WRuIr2 in Amm2 by r²SCAN+SOC => N(E) within ~0.2 eV of EF 0.392 states/eV per atom
BaAu2P2 in I4/mmm by r²SCAN => N(E) within ~0.2 eV of EF 0.191 states/eV per atom
W2V2CN3 in Cmmm by r²SCAN => N(E) within ~0.2 eV of EF 0.701 states/eV per atom
CaAu2In in Fm-3m by optB88-vdW => N(E) within ~0.2 eV of EF 0.383 states/eV per atom, Fermi-surface average of vF 9.619 10⁵ m/s
B2 RuAl in Pm-3m by r²SCAN+SOC => N(E) within ~0.2 eV of EF 0.749 states/eV per atom, Fermi-surface average of vF 5.748 10⁵ m/s
Li3In in Fm-3m, at 3 GPa by LDA => N(E) within ~0.2 eV of EF 0.361 states/eV per atom, Fermi-surface average of vF 8.911 10⁵ m/s
FeNiCu2 in I-4m2 by HSE => N(E) within ~0.2 eV of EF 0.183 states/eV per atom, degree of spin polarisation around EF 24.16 %, max. atomic spin moment ms 3.521 Bohr magnetons
CdSc2InN in P4/mmm by GGA-PBEsol => N(E) within ~0.2 eV of EF 0.430 states/eV per atom, isotropic shear modulus μ (Hill approximation) 61.05 GPa, Hill-averaged Young's modulus 152.1 GPa, elastic tensor component C11 216.0 GPa, elastic tensor component C12 63.80 GPa, elastic tensor component C13 56.81 GPa
ordered In0.5Al1.5NP in P3m1 by AM05 => N(E) within ~0.2 eV of EF 0.097 states/eV per atom
CuIn4 in Pm-3m by r²SCAN (remark: doubtful) => N(E) within ~0.2 eV of EF 0.372 states/eV per atom
MgZnSi in F-43m, on the lattice of MgZnGa by AM05 => N(E) within ~0.2 eV of EF 0.189 states/eV per atom, Fermi-surface average of vF 7.724 10⁵ m/s
V2MoCu in P4/nmm by HSE12 => N(E) within ~0.2 eV of EF 0.420 states/eV per atom
CrCuTe4 in P2/m by GGA-PBEsol => N(E) within ~0.2 eV of EF 0.413 states/eV per atom, degree of spin polarisation around EF -25.49 %, isotropic shear modulus μ (Hill approximation) 20.15 GPa, Hill-averaged Young's modulus 51.42 GPa, max. atomic spin moment ms 2.659 Bohr magnetons, Voigt-Reuss-Hill Poisson ratio ν_VRH 0.276
LuZnNO in P4/mmm by vdW-DF2 => N(E) within ~0.2 eV of EF 0.018 states/eV per atom
ZrAl in Pnma by rMS-RPBEl => N(E) within ~0.2 eV of EF 0.457 states/eV per atom
ZrAgGa2 in P4/mmm, at 1.5 GPa by r²SCAN+SOC => N(E) within ~0.2 eV of EF 0.329 states/eV per atom, Fermi-surface average of vF 6.806 10⁵ m/s